{"formula": "gas-phase dissociative ionization e⁻ + MeNH2 → NHMe⁺ (rearranged) + H + 2 e⁻", "case": "parent molecule: methylamine", "xc": "CCSD(T)//ωB97X-D3(BJ)", "thermodynamic threshold (T = 0 K) [eV]": 10.16}
{"formula": "gas-phase ion-pair formation e⁻ + Al2Me6 → AlMe3⁺ + AlMe3⁻ + e⁻", "xc": "ωB97M-V//ωB97X-D3(BJ)", "remark": "not checked against measurements", "thermodynamic threshold (T = 0 K) [eV]": 9.94}
{"formula": "electron-induced heterolytic dissociation Ir(SiH3)(CO)4 → Ir(SiH3)(CO)3⁻ + CO⁺ in the gas phase", "xc": "r2SCAN-D4//ωB97X-D3(BJ)", "remark": "not checked against measurements", "thermodynamic threshold (T = 0 K) [eV]": 12.99}
{"formula": "gas-phase ionizing electron–MoO2H2 collision yielding H + MoO2H⁺ + 2e with the ion in a rearranged structure", "xc": "CCSD(T)//ωB97X-D3(BJ)", "remark": "not checked against measurements; some of this molecule's thresholds have a large triples correction", "thermodynamic threshold (T = 0 K) [eV]": 11.21}
{"formula": "gas-phase ion-pair formation e⁻ + ZrCpH2 → ZrCpH⁺ + H⁻ + e⁻", "xc": "CCSD(T)//ωB97X-D3(BJ)", "remark": "not checked against measurements", "thermodynamic threshold (T = 0 K) [eV]": 8.30}
{"formula": "the gas-phase dissociative electron attachment e⁻ + B(GeH3)Cl2 → BCl2 + GeH3⁻", "xc": "ωB97M-V//ωB97X-D3(BJ)", "remark": "not checked against measurements", "thermodynamic threshold (T = 0 K) [eV]": 1.86}
{"formula": "the gas-phase dissociative ionization e⁻ + ZnMe(vinyl) → ZnMe + C2H3⁺ + 2 e⁻", "xc": "ωB97M-V//ωB97X-D3(BJ)", "remark": "not checked against measurements", "thermodynamic threshold (T = 0 K) [eV]": 11.95}
{"formula": "gas-phase ion-pair formation e⁻ + SiH(NHtBu) → Si(NHtBu)⁺ + H⁻ + e⁻", "xc": "PBE0-D3(BJ)//ωB97X-D3(BJ)", "remark": "not checked against measurements", "thermodynamic threshold (T = 0 K) [eV]": 8.77}
{"formula": "the gas-phase dissociative electron attachment e⁻ + InHCl → InH + Cl⁻", "xc": "ωB97M-V//ωB97X-D3(BJ)", "remark": "not checked against measurements", "thermodynamic threshold (T = 0 K) [eV]": -0.87}
{"formula": "gas-phase dissociative ionization e⁻ + nPrSH → CH3CH2CHSH + H⁺ + 2 e⁻", "case": "parent molecule: 1-propanethiol", "xc": "PBE0-D3(BJ)//ωB97X-D3(BJ)", "remark": "not checked against measurements", "thermodynamic threshold (T = 0 K) [eV]": 17.44}
{"formula": "the gas-phase dissociative electron attachment e⁻ + SnFI2 → SnI2 + F⁻", "xc": "CCSD(T)//ωB97X-D3(BJ)", "remark": "not checked against measurements", "thermodynamic threshold (T = 0 K) [eV]": -0.18}
{"formula": "gas-phase dissociative electron attachment e⁻ + InMe(SiMe3) → InMe⁻ + SiMe3", "xc": "r2SCAN-D4//ωB97X-D3(BJ)", "remark": "not checked against measurements", "thermodynamic threshold (T = 0 K) [eV]": 0.79}
{"formula": "dissociative electron attachment to gas-phase IrFCl yielding IrCl⁻ + F", "xc": "ωB97M-V//ωB97X-D3(BJ)", "remark": "not checked against measurements; a ground state's spin is unsure", "thermodynamic threshold (T = 0 K) [eV]": 2.87}
{"formula": "the gas-phase ion-pair formation e⁻ + SOCl → SO⁺ + Cl⁻ + e⁻", "xc": "B2GP-PLYP-D3(BJ)//ωB97X-D3(BJ)", "remark": "not checked against measurements", "thermodynamic threshold (T = 0 K) [eV]": 9.02}
{"formula": "polar dissociation of an isolated RhI(CO)3 molecule to Rh(CO)3⁺ and I⁻ by electron impact", "xc": "r2SCAN-D4//ωB97X-D3(BJ)", "remark": "not checked against measurements", "thermodynamic threshold (T = 0 K) [eV]": 7.42}
{"formula": "the gas-phase ion-pair formation e⁻ + isoprene → CH3CCH2⁺ + C2H3⁻ + e⁻", "case": "parent molecule: 2-methyl-1,3-butadiene", "xc": "B2GP-PLYP-D3(BJ)//ωB97X-D3(BJ)", "remark": "not checked against measurements", "thermodynamic threshold (T = 0 K) [eV]": 11.64}